Calculated properties

crystal; case; functional; remark; result
gaseous SnH3I; name: trihydridoiodotin; binary-encounter-Bethe (BEB) theory on G0W0 levels//ωB97X-D3(BJ); not checked against measurements; "total electron-impact ionization cross section at 70 eV 10.8 Å²; total electron-impact ionization cross section at 100 eV 9.80 Å²; total electron-impact ionization cross section at 200 eV 7.00 Å²; total electron-impact ionization cross section at 500 eV 3.79 Å²; total electron-impact ionization cross section at 1000 eV 2.22 Å²"
amorphous 1:2:1 indium-gallium-zinc oxide; "O atom (bonded to 1 In and 2 Ga; 3.62 Å from the defect) at an O vacancy (charge +2; the missing O was bonded to 1 In, 1 Ga and 1 Zn; nearest metals Zn at 2.4 Å, Ga at 2.8 Å, In at 2.9 Å, Ga at 3.1 Å and Ga at 3.2 Å)"; HSE06 on r2SCAN geometries; "such values missed their lab check; a learned potential made the glass"; quadrupole coupling C_Q of ¹⁷O 5.30 MHz
cubic GaAs; v_{As}-Zn_{Ga} associate, charge +1, spin 1/2, about Cs symmetry, nucleus: As with 4 Ga at 2.45 to 2.47 Å, 2.46 Å from the atom with the most spin, mean of 2 alike; PBEsol on HSE06 geometries; this charge is never the stable one; "quadrupole coupling eQVzz/h of ⁷⁵As 30.9 MHz; net spin on the atom (in its Voronoi cell) 0.036 electrons"
YF3(010); reaction YI2* + F* + HI(g) → YI3* + HF(g) at a top Y atom (originally bonded to 8 F), 1.66 nm² cell; RPBE//r2SCAN+rVV10; not checked against measurements; reaction energy of the ligand's uptake 0.63 eV